Computed values

| compound | case | method | remark | result |
|---|---|---|---|---|
| *SiF₃ → *SiF₂ + *F on TaSi₂(10-12) (Si-terminated) | - | harmonic transition-state theory on RPBE//rev-vdW-DF2 | a lower minimum than the products' lies just after the saddle | log10 of the reverse rate coefficient in s⁻¹ per surface site at 300 °C, for unit coverages of the reacting species 13.1 |
| dissociation of adsorbed SiHBr₃ into SiHBr₂* and Br* on Si-terminated t-MoSi₂(112) (tetragonal) | - | harmonic transition-state theory on RPBE//rev-vdW-DF2 | - | log10 of the reverse rate coefficient in s⁻¹ per surface site at 300 °C, for unit coverages of the reacting species -4.4; log10 of the reaction probability per gas-surface collision at 300 °C -11.4 |
| dissociation of adsorbed SiBrI₃ into SiI₃* and Br* on Si-terminated t-WSi₂(112) (tetragonal) | - | harmonic transition-state theory on rev-vdW-DF2 | this method missed its lab check on barriers; the barrier may be far too high, as the path may not begin at the reactant's lowest pose; the saddle is mainly another motion than the bond's breaking; further bonds break past the saddle | log10 of the reverse rate coefficient in s⁻¹ per surface site at 300 °C, for unit coverages of the reacting species 1.7; log10 of the reaction probability per gas-surface collision at 300 °C 0.0 |
| formation of 2 O* from surface-bound O₂ on the (0001) facet of Ru with C₂H₅ already adsorbed at an areal density of 5.9 nm⁻² | 1.02 nm² cell | harmonic transition-state theory on r2SCAN+rVV10//rev-vdW-DF2 | the same calculation in rev-vdW-DF2 missed its lab check on clean surfaces' barriers; no saddle was found on the path | log10 of the reverse rate coefficient in s⁻¹ per surface site at 300 °C, for unit coverages of the reacting species -23.1 |
| Al(iPr-amd)(C₂H₅)₂* → Al(C₂H₅)₂* + iPr-amd* on Al/Ni-terminated NiAl(110) | iPr-amd: N,N'-diisopropylacetamidinate | harmonic transition-state theory on RPBE//rev-vdW-DF2 | a much lower path may exist; DFT didn't follow the whole path | log10 of the reverse rate coefficient in s⁻¹ per surface site at 300 °C, for unit coverages of the reacting species -6.3; log10 of the reaction probability per gas-surface collision at 300 °C -32.9 |
| reaction W((CH3)3CN)* + O* → W(CH3C(CH2)(CH3)N)* + OH* on W(110) | - | harmonic transition-state theory on rev-vdW-DF2 | this method missed its lab check on barriers; the barrier may be far too high, as the path may not begin at the reactant's lowest pose | log10 of the reverse rate coefficient in s⁻¹ per surface site at 300 °C, for unit coverages of the reacting species 4.4 |
| the reaction Al(CH3)3* + RhCl(CO)2* → Al(CH3)3Cl* + Rh(CO)2* on Al/Rh-terminated RhAl(110) | - | harmonic transition-state theory on rev-vdW-DF2 | this method missed its lab check on barriers; a pose with a barely broken bond is lower | log10 of the reverse rate coefficient in s⁻¹ per surface site at 300 °C, for unit coverages of the reacting species 8.3 |
| bimolecular surface step from Al(CH₃CH(CH₂)CH₃)2* + RuCl₄* to Al(CH₃CH(CH₂)CH₃)2Cl* + RuCl₃* on RuAl(100) terminated by Al atoms | - | harmonic transition-state theory on optB88-vdW//rev-vdW-DF2 | the same calculation in rev-vdW-DF2 missed its lab check on barriers; a bond is so stretched that an adsorbate may be little more than its pieces; the barrier may be too low, as DFT didn't follow the whole path | log10 of the reverse rate coefficient in s⁻¹ per surface site at 300 °C, for unit coverages of the reacting species 4.2 |
| reaction Si₃H₈* + F* → SiH₃SiH₂SiH₂* + HF* on Si-terminated Mo₃Si(110) | - | harmonic transition-state theory on r2SCAN+rVV10//rev-vdW-DF2 | the same calculation in rev-vdW-DF2 missed its lab check on barriers; an adsorbate has partly split | log10 of the reverse rate coefficient in s⁻¹ per surface site at 300 °C, for unit coverages of the reacting species 5.4 |
| the reaction MoO(CH3)Cl2* → MoO(CH3)Cl* + Cl* on Mo(110) | - | harmonic transition-state theory on r2SCAN+rVV10//rev-vdW-DF2 | the same calculation in rev-vdW-DF2 missed its lab check on barriers | log10 of the reverse rate coefficient in s⁻¹ per surface site at 300 °C, for unit coverages of the reacting species 5.7 |
| the reaction AlH(CH3)* → Al(CH3)* + H* on Al/Ir-terminated IrAl(110) | - | harmonic transition-state theory on r2SCAN+rVV10//rev-vdW-DF2 | the same calculation in rev-vdW-DF2 missed its lab check on barriers | log10 of the reverse rate coefficient in s⁻¹ per surface site at 300 °C, for unit coverages of the reacting species 11.1 |
| the reaction SiCl2I* → SiCl2* + I* on Ni-terminated δ-Ni2Si(100) (axes b < a < c) | - | harmonic transition-state theory on r2SCAN+rVV10//rev-vdW-DF2 | the same calculation in rev-vdW-DF2 missed its lab check on barriers | log10 of the reverse rate coefficient in s⁻¹ per surface site at 300 °C, for unit coverages of the reacting species 5.8 |
| SiH₃SiHSiH₃(ads) → SiH₃SiH(ads) + SiH₃(ads) on RhSi(011) with Si termination, MnP structure type, axes b < a < c | - | harmonic transition-state theory on RPBE//rev-vdW-DF2 | - | log10 of the reverse rate coefficient in s⁻¹ per surface site at 300 °C, for unit coverages of the reacting species 5.0 |
| *SiCl₃N(CH₃)₂ → *SiCl₂N(CH₃)₂ + *Cl on NbSi₂(10-12) (Si-terminated) | - | harmonic transition-state theory on RPBE//rev-vdW-DF2 | - | log10 of the reverse rate coefficient in s⁻¹ per surface site at 300 °C, for unit coverages of the reacting species -4.8; log10 of the reaction probability per gas-surface collision at 300 °C -18.0 |
| SiF₂I_ad → SiF₂_ad + I_ad on TiSi₂(021) (C49 phase, Si termination, axes b > c > a) | - | harmonic transition-state theory on RPBE//rev-vdW-DF2 | the surface itself rearranges; an earlier saddle may be higher | log10 of the reverse rate coefficient in s⁻¹ per surface site at 300 °C, for unit coverages of the reacting species 4.0 |
| reaction HI* + O* → OH* + I* on Al-terminated θ-CuAl2(001) | - | harmonic transition-state theory on optB88-vdW//rev-vdW-DF2 | the same calculation in rev-vdW-DF2 missed its lab check on barriers; a lower minimum than the products' lies just after the saddle | log10 of the reverse rate coefficient in s⁻¹ per surface site at 300 °C, for unit coverages of the reacting species 6.5 |